{"compound": "A-La2O3", "system": "Ba-for-La substitution (Ba_La), with the pure elements as reservoirs", "method": "r2SCAN with HSE06 band edges", "remark": "not checked against measurements", "energy of defect formation with the Fermi level at the gap centre [eV]": 2.61, "defect charge state q (E_F at midgap) [e]": -1}
{"compound": "Ti(CH3CH(CH3)O)3(CH3C(CH3)O) adsorbed on Si/Ti-terminated Ti5Si3(0001)", "method": "r2SCAN+rVV10//rev-vdW-DF2", "remark": "the same calculation in rev-vdW-DF2 missed its lab check; run without spin, with rev-vdW-DF2's change with spin added; the program warned about an electronic state", "formation energy relative to Ti(s), CH4(g), H2O(g) and H2(g) [eV]": 1.91}
{"compound": "amorphous indium-zinc oxide (1:3 In:Zn)", "system": "Zn atom (bonded to 4 O; 2.80 Å from the defect) at an O vacancy holding one H (charge -1; as H on metal; the missing O was bonded to 2 In and 2 Zn; nearest metals Zn at 2.1 Å, In at 2.2 Å, In at 2.3 Å, Zn at 2.8 Å and Zn at 3.0 Å)", "method": "r2SCAN", "remark": "such values missed their lab check; a learned potential made the glass; it may ionize in a larger cell; metals trap two of the electrons, and in HSE06 such forms are almost never as stable as charge +1", "⁶⁷Zn quadrupole coupling C_Q (eQV_zz/h) [MHz]": -24.2, "electric field gradient asymmetry parameter": 0.37}
{"compound": "SiH3Cl on Co/Si-terminated CoSi(100) with 1.3 iPr-amd nm⁻² preadsorbed", "system": "1.56 nm² cell, iPr-amd: N,N'-diisopropylacetamidinate", "method": "rev-vdW-DF2", "remark": "it may split as it lands", "shortest adsorbate-to-substrate Si–Co bond distance [Å]": 2.21, "shortest adsorbate-to-substrate H–Co bond distance [Å]": 1.53, "shortest adsorbate-to-substrate Cl–Co bond distance [Å]": 2.37, "longest intra-adsorbate Si-H bond length [Å]": 1.83, "Si–Cl bond distance in the adsorbate [Å]": 2.30}
{"compound": "second transition state in the aqueous oxidation of the Si-Si bond of SiH2(OH)-SiH3 (a cluster model of silicon) by H2O2 with HF", "system": "3 further explicit waters, etchant at 1 mol/L, its parts already together, multistep oxidation; at this point: Si-O forms, Si-Si breaks, O-O breaks and 2 H transfers", "method": "B3LYP-D4/C-PCM", "distance between the central Si and the leaving Si [Å]": 2.430, "imag. freq. (abs. value) [1/cm]": 475}
{"compound": "Pt on Si's site near the interface of pseudomorphic Si0.75Ge0.25 on Si(001)", "system": "1.9 Å into the Si from interface 1, at a site bonded to 4 Si", "method": "HSE06", "remark": "one site in one model", "Franck–Condon (vertical) charge transition level, 0 → -1, above the Si0.75Ge0.25 valence band edge [eV]": 0.75, "reorganization energy in the final charge state, q = 0 → -1 [eV]": 0.12, "Franck–Condon (vertical) charge transition level, -1 → 0, above the Si0.75Ge0.25 valence band edge [eV]": 0.51, "reorganization energy in the final charge state, q = -1 → 0 [eV]": 0.13, "configuration coordinate displacement ΔQ for the 0/-1 transition [amu^½ Å]": 2.2}
{"compound": "hydroxylated monoclinic ZrO2(-111), with 4.5 bridging OH per nm²", "system": "N atom (in C4H12N2Zr; bonded to 2 C and Zr, and to Zr of the surface) of the adsorbed product of the step O-H* + O-Zr(NMe2)3* → (O)2Zr(NMe2)2* + HNMe2 (earlier: Zr(NMe2)4 binds at O-H and loses NMe2 as HNMe2), coverage 0.75 per nm²", "method": "HSE06 ΔSCF on r2SCAN+rVV10 geometries", "remark": "its lab check passed, but had no case like this; the product may have lower forms", "N 1s core ionization energy (relative to the vacuum level of the surface with no adsorbate, calibrated using one experimental peak) [eV]": 402.61}
{"compound": "adsorbate-free (111) surface of CoSi2 with Si/Co/Si as its top three atomic layers", "system": "surface Co atom (bonded to 7 Si, and to Ti of the adsorbate; 0.5 Å below the adsorbate-free surface's top heavy atom) beside intact adsorbed TiI4, coverage 0.91 per nm²", "method": "RPBE ΔSCF on r2SCAN+rVV10 geometries", "remark": "its lab check passed, but had no case like this; partly dissociated, with a bond stretched by over 18%; its calibration, in a metal, may not carry over; at best metastable, as a reacted form is lower", "binding energy of the Co 2p3/2 photoemission line (zero at the Fermi level, calibrated using one measured line) [eV]": 778.86}
{"compound": "O vacancy close to the o-Hf0.5Zr0.5O2(100)/a-Al2O3 heterointerface", "system": "3.3 Å into the orthorhombic Hf0.5Zr0.5O2 from interface 1, at a site bonded to 1 Hf + 2 Zr, Fermi level at the VBM of orthorhombic Hf0.5Zr0.5O2, against O2 molecules", "method": "r2SCAN", "remark": "one site in one model; not checked against measurements", "formation energy of the +2 charge state [eV]": 0.11, "formation energy of the +1 charge state [eV]": 3.10, "formation energy of the 0 charge state [eV]": 6.60, "formation energy of the -1 charge state [eV]": 11.00, "formation energy of the -2 charge state [eV]": 15.39}
{"compound": "reaction Ru(EtCp)2* → Ru(cyclo[C(CH2CH3)CCHCHCH])(EtCp)* + H* on Ru(10-15) precovered with 5.9 NH per nm²", "system": "1.69 nm² cell", "method": "RPBE//rev-vdW-DF2", "remark": "the layer rearranges into a higher form than its reference, and a lower one may exist; the search may have missed a lower arrangement of the layer; the barrier may be too low, as DFT didn't follow the whole path", "apparent activation energy relative to the gas-phase reactant [eV]": 2.14, "change in transition-state energy from the clean surface, with both energies relative to the gas [eV]": 1.83}
{"compound": "2H-AlN", "system": "Ru-for-Al substitution (Ru_Al), charge -2, spin 3/2, about C3v symmetry, nucleus: Al with 4 N at 1.82 to 1.91 Å, 3.27 Å from the atom with the most spin, mean of 3 alike", "method": "HSE06", "remark": "the isotropic part lacks core polarization", "smallest-magnitude principal value of the ²⁷Al hyperfine tensor [MHz]": 1.55, "intermediate-magnitude principal component of A(²⁷Al) [MHz]": 2.20, "²⁷Al principal hyperfine constant A_ii (largest in magnitude) [MHz]": 3.14}
{"compound": "zincblende GaSb", "space_group": "F-43m", "system": "complex of a Te-for-Sb substitution and a Be-for-Ga substitution (Te_Sb–Be_Ga), in its lowest form at each charge", "method": "r2SCAN", "remark": "not checked against measurements", "triply degenerate eigenvalue of the elastic dipole tensor (q = 0, > 0 for dilatation of the crystal) [eV]": -3.8}
{"compound": "substitutional W on Ru sites at the RuAl(110)/O-terminated α-quartz SiO2(0001) coincidence interface", "system": "one solute atom per 1.26 nm², matched at 10:6 surface cells, rotated by 0°, SiO2 strained by 1.1% and -1%", "method": "r2SCAN", "remark": "not checked against measurements; an idealized interface, with no sites tried inside the SiO2; the partner has distorted; may not be fully relaxed; the host has moments that may be an artifact; the interface was relaxed in a higher electronic state", "E_seg,min (from a substitutional site in bulk RuAl, negative if bound) [eV]": -2.56}
{"compound": "indium replacing one silicon atom 4.5 Å beneath the tetragonal MoSi2(110) surface terminated by molybdenum and silicon", "method": "BEEF-vdW on rescaled rev-vdW-DF2 geometries", "remark": "the same calculation in rev-vdW-DF2 missed its lab check on pure metals", "ΔE_sub (In from InH3(g) − 3/2 H2(g), Si to Si(s)) [eV]": 0.53}
{"compound": "ferroelectric Pca2_1 HfO2(111) film sandwiched between Ru(0001) electrodes under short-circuit conditions", "system": "6 cation planes thick, hcp Ru strained to fit the film, abrupt single-domain model, polarization counted from cubic fluorite, with 1/2 O added for each outermost cation at its top interface, polarized away from the top interface", "method": "PBEsol with a finer k-mesh on r2SCAN+rVV10 geometries", "remark": "the same calculation in HSE06 missed its lab check", "electron barrier height for polarization directed away from the interface [eV]": 2.32, "electron barrier Φ_e at the interface with positive bound polarization charge [eV]": 2.03, "p-type Schottky barrier with polarisation pointing away from the interface [eV]": 2.02, "p-type Schottky barrier with polarisation pointing towards the interface [eV]": 2.31}
{"compound": "gaseous Pd(OH)(Me-amd)", "system": "name: (N,N'-dimethylacetamidinato)(hydroxo)palladium", "method": "binary-encounter-Bethe (BEB) theory on G0W0 levels//ωB97X-D3(BJ)", "remark": "not checked against measurements", "total electron ionization cross section at 10 eV [Å²]": 0.640, "total electron ionization cross section at 12 eV [Å²]": 1.92, "total electron ionization cross section at 15 eV [Å²]": 4.39, "total electron ionization cross section at 20 eV [Å²]": 9.51, "total electron ionization cross section at 30 eV [Å²]": 16.8, "total electron ionization cross section at 50 eV [Å²]": 23.1}
{"compound": "InAl7N8", "space_group": "Cm", "system": "Pd-for-Al substitution (Pd_Al), an ordered alloy, on the 2a site with 4 N neighbours at a mean 1.91 Å", "method": "r2SCAN with HSE06 band edges", "remark": "a charge may not be stable", "upper limit of the stable charge-state range [e]": 2}
{"compound": "rock-salt CaO with 2 Be for Ca in 16 formula units", "system": "one quasi-random cell, stress-free, space group P-1, pseudocubic axes a ≤ b ≤ c", "method": "PBEsol", "remark": "the same calculation in r2SCAN+rVV10 missed its lab check", "soft-mode frequency (E ∥ a) [1/cm]": 267, "soft-mode frequency (E ∥ b) [1/cm]": 255, "polar soft-mode frequency ω_SM along c [1/cm]": 255, "Δε_soft/ε_ion along a": 0.10, "relative contribution of the soft mode to the lattice dielectric constant along b": 0.17, "proportion of the ionic dielectric response along c arising from the soft phonon": 0.12}
{"compound": "clean Mo(110)", "system": "Zn atom (bonded to 2 C, and to 4 Mo of the surface) of intact adsorbed ZnMe2, coverage 0.89 per nm²", "method": "RPBE ΔSCF on r2SCAN+rVV10 geometries", "remark": "not checked against measurements; at best metastable, as a reacted form is lower", "core-level Zn 2p3/2 binding-energy shift (relative to Zn bonded to 2 C in gaseous ZnMe2, after adding the adsorbate-free surface's work function) [eV]": -2.87}
{"compound": "Zn atom occupying an Ta site in amorphous Ta50N32O18", "system": "mean over sites", "method": "PBEsol on r2SCAN geometries", "remark": "not checked against measurements; a learned potential made the glass", "substitutional energy with respect to bulk zinc and bulk tantalum [eV]": 1.19}
{"compound": "an O vacancy near the interface of Al2O3 on In-terminated InP(001)", "system": "1.1 Å into the amorphous Al2O3 from interface 1, the upper cation-terminated (001) face of InP against Al2O3, total charge +1, reaction: H in the O vacancy → the vacancy + H on a nearby anion", "method": "r2SCAN + transition-state theory with a kT/h prefactor", "remark": "one path at one site in one model; not checked against measurements", "decadic logarithm of the forward rate constant in 1/s, corrected for zero-point energy, at 125 °C": -6.0, "decadic logarithm of the forward rate constant in 1/s, corrected for zero-point energy, at 400 °C": 1.9}
{"compound": "Ni2Al3", "space_group": "P-3m1", "system": "Li diffusion via vacancies, on Ni's site, paired with a vacancy of Ni", "method": "optB86b-vdW on r2SCAN geometries", "remark": "the same calculation in r2SCAN missed its lab check; the whole cell distorts, so it may depend on the cell's size", "Q at fixed vacancy concentration [eV]": 2.33}
{"compound": "gas-phase dissociation LaPhCl2 → LaCl2 + Ph", "method": "PBE0-D3(BJ)//ωB97X-D3(BJ)", "remark": "not checked against measurements", "bond dissociation energy at 0 K [eV]": 3.26}
{"compound": "the reactant complex of the gas-phase oxygen transfer Ru(CH3)Cp(CO) + N2O → RuO(CH3)Cp(CO) + N2", "system": "singlet", "method": "PBE0-D3(BJ)//ωB97X-D3(BJ)", "remark": "not checked against measurements", "H − H(separated reactants) at 298 K [kJ/mol]": -19.6}
{"compound": "rutile GeO2", "space_group": "P42/mnm", "system": "Cu on Ge's site, charge -2, spin 1/2, about C2h symmetry", "method": "PBEsol on HSE06 geometries", "summed spin population Σρ(Cu) [electrons]": 0.70, "summed spin population Σρ(Ge) [electrons]": -0.06, "summed spin population Σρ(O) [electrons]": 0.36}
{"compound": "aqueous cleavage of the Ge-Ge bond of Ge(OGeH3)3-GeH3 (a cluster model of germanium under its native oxide) by HF", "system": "3 further explicit waters, etchant at 1 mol/L, associative path", "method": "ωB97M-V/SMD//B3LYP-D4", "remark": "this method missed its lab check; ωB97M-V's barriers for Ge and SiGe are far above those from measured etch rates", "Δ‡G at 25 °C (greatest increase from the reactants or any preceding local minimum) [kJ/mol]": 156.8, "per-bond log10 TST rate (rate in s⁻¹) for 1 M etchant at T = 25 °C": -14.7, "per-bond log_10(k_TST/L mol⁻¹ s⁻¹) at 25 °C in the dilute limit": -14.7}
{"compound": "near-interface O vacancy in Si2N2O/Si(001)", "system": "1.9 Å into the amorphous Si2N2O from interface 1, at a site bonded to 2 Si", "method": "HSE06", "remark": "one site in one model; one charge is only metastable; this method missed its lab check", "defect level (+1/0) above E_V of a-Si2N2O [eV]": -0.50, "conduction band minimum of amorphous Si2N2O minus the (+1/0) charge transition level [eV]": 5.50}
{"compound": "amorphous indium-gallium oxide (1:1 In:Ga)", "system": "In atom (bonded to 6 O; 3.92 Å from the defect) at interstitial H (charge -1; as a hydroxyl; nearest metals Ga at 2.3 Å, In at 2.6 Å, In at 2.7 Å, Ga at 2.7 Å and Ga at 2.7 Å)", "method": "r2SCAN", "remark": "not checked against measurements; a learned potential made the glass; metals trap two of the electrons, and in HSE06 such forms are almost never as stable as charge +1; includes a lasting rearrangement of the glass; without the cell's charged background, about 0.2 eV higher per unit of positive charge; with the core hole its sign may differ", "initial-state indium 1s core-electron binding energy minus its mean value in the film without defects [eV]": -0.22, "change in the atom's initial-state In 1s binding energy on introducing the defect [eV]": 0.10}
{"compound": "Br-terminated Si(100)-(2×1) (one Br per dimer atom)", "system": "etch step (*Si)2(*SiBr)SiBr + H2O(g) + H2O(g) → (*Si)2(*SiBr)Si(OH) + HBr(g) + H2O(g) (H2O replacing Br, with a second H2O as the proton's relay), 1.18 nm² cell", "method": "r2SCAN+rVV10", "ZPE correction to the activation energy from the adsorbed state [eV]": 0.02, "zero-point energy correction to the TS energy with respect to the isolated reactants [eV]": 0.14, "ZPE contribution to E_coads of both molecules before reaction [eV]": 0.12, "zero-point contribution to ΔE_rxn from separated reactants to separated products [eV]": -0.07}
{"compound": "gaseous CuS", "system": "name: copper monosulfide", "method": "binary-encounter-Bethe (BEB) theory on G0W0 levels//ωB97X-D3(BJ)", "remark": "not checked against measurements", "total electron ionization cross section at 10 eV [Å²]": 0.233, "total electron ionization cross section at 12 eV [Å²]": 0.852, "total electron ionization cross section at 15 eV [Å²]": 1.92, "total electron ionization cross section at 20 eV [Å²]": 3.34, "total electron ionization cross section at 30 eV [Å²]": 5.32, "total electron ionization cross section at 50 eV [Å²]": 6.98}
{"compound": "reactant complex of the gas-phase oxygen transfer Rh(EtCp) + N2O → RhO(EtCp) + N2", "system": "triplet", "method": "ωB97M-V//ωB97X-D3(BJ)", "remark": "not checked against measurements", "H − H(separated reactants) at 298 K [kJ/mol]": -60.8}
{"compound": "V_O near the interface of SiO2 on Si0.75Ge0.25(110), Si0.75Ge0.25 lattice-matched in plane to Si", "system": "3.4 Å into the amorphous SiO2 from interface 2, at a site bonded to 2 Si", "method": "TASK", "remark": "one site in one model; shallow levels aren't counted", "lowest-energy charge state over the entire Si0.75Ge0.25 bandgap [e]": 0.00}